- VB₂ contact on InAlAs₂(001): r2SCAN specific interface energy γi 1.72 J/m^2
- V₃Si contact on AlN(101̄0): r2SCAN specific interface energy γi 1.85 J/m^2
- Sc₅Pb₃ contact on Ge(111): r2SCAN specific interface energy γi -0.79 J/m^2
- ScAu on β-Ga2O3(001): r2SCAN specific interface energy γi -3.18 J/m^2